{"compound": "Al2GaAsSb2", "space_group": "P3m1, trigonal", "system": "(11-20) slab, 8.6 Å film", "method": "HSE06@PBE", "calculated electronic band gap [eV]": 1.39}